scalar-relativistic PBE0 predicts that a pair of neutral Lu and Hf atoms in vacuum (lowest electronic state found, spin-unrestricted) (remark: unlike r2SCAN's) has a difference between the numbers of majority- and minority-spin electrons at 0.45 Å of 3. r²SCAN+rVV10 gives an inhibitor layer of CF3C2H4SH (bound by CF3C2H4SH → C3H4SF3* + ½ H2) on Mo (110), bare (1.54 nm² cell, 0.7 molecules per nm²) (remark: its electronic state is in doubt) a workfunction of 4.30 eV. HSE06 (partly with r²SCAN force constants) + T-matrix and Boltzmann transport predicts that Zr on Al's site in wurtzite AlN (P63mc) (charge +1, no free-carrier scattering, 1e20 defects/cm³) (remark: the same calculation in r2SCAN missed its lab check on dopants that give free carriers; the defect's scattering is probably a little low) has a ⟨τph-def⁻¹⟩ at 2 THz (IFC perturbation only) of 0.52 ns⁻¹, a ⟨τph-def⁻¹⟩ at 3 THz (IFC perturbation only) of 3.0 ns⁻¹, a ⟨τph-def⁻¹⟩ at 4 THz (IFC perturbation only) of 12 ns⁻¹, a ⟨τph-def⁻¹⟩ at 6 THz (IFC perturbation only) of 95 ns⁻¹, a ⟨τph-def⁻¹⟩ at 8 THz (IFC perturbation only) of 64 ns⁻¹ and a ⟨τph-def⁻¹⟩ at 12 THz (IFC perturbation only) of 26 ns⁻¹. HSE06 hybrid DFT gives the F(O)-V(Si) complex in quartz (SiO2) (#154) (in its lowest form at each charge) (remark: the supercell may bias an open shell's anisotropy; it may have changed its form; not checked against measurements) a thermodynamic transition level ε(+1/0) relative to the valence band maximum under +2% biaxial strain in the (001) plane of 2.333 eV.